Computed values

tetragonal SrTiO3 in I4/mcm, W on Ti's site, charge +1, spin 1/2, about C1 symmetry
functional: DD-PBE0 on HSE06 geometries
remark: some of the distortion may be the host's own
net spin on all the O atoms: 0.11 electrons
net spin on all the Sr atoms: 0.02 electrons
net spin on all the Ti atoms: 0.51 electrons
net spin on all the W atoms: 0.36 electrons

monoclinic ZrO2 in P21/c, Sn on Zr's site, charge -1, spin 1/2, about C1 symmetry
functional: DD-PBE0 on HSE06 geometries
remark: this charge is never the stable one
net spin on all the O atoms: 0.49 electrons
net spin on all the Sn atoms: 0.39 electrons
net spin on all the Zr atoms: 0.12 electrons

rutile (TiO2), palladium-on-titanium substitution, charge -2, S = 1, approximately D2h symmetry
functional: PBEsol on HSE06 geometries
net spin on all the O atoms: 0.56 electrons
net spin on all the Pd atoms: 1.07 electrons
net spin on all the Ti atoms: 0.38 electrons

zircon-type ZrSiO4, yttrium-on-zirconium substitution, q = 0, S = 1/2, approximately C1 symmetry
functional: r2SCAN on HSE06 geometries
remark: the defect's images may have set the spin's place
net spin on all the O atoms: 1.04 electrons
net spin on all the Si atoms: -0.01 electrons
net spin on all the Y atoms: 0.00 electrons
net spin on all the Zr atoms: -0.02 electrons